Computed values

Compound	Space group	System	Theory	Minimum Ir–As interatomic distance in charge state +2 [angstrom]	Magnitude of the Ir displacement from its lattice site for defect charge +2 [angstrom]	Minimum Ir–As interatomic distance in charge state +1 [angstrom]	Magnitude of the Ir displacement from its lattice site for defect charge +1 [angstrom]	Minimum Ir–As interatomic distance in charge state 0 [angstrom]	Magnitude of the Ir displacement from its lattice site for defect charge 0 [angstrom]
Al8SbAs7	F-43m	Ir on Al's site, an ordered alloy, on the 16e site with 3 As + 1 Sb neighbours at a mean 2.49 Å	DD-RSH-CAM	2.37	0.07	2.38	0.09	2.38	0.23
InAl<sub>3</sub>As<sub>4</sub>	P-43m	Ir-on-Al substitution (IrAl), chemically ordered alloy	DD-RSH-CAM	2.36	0.01	2.39	0.02	2.40	0.12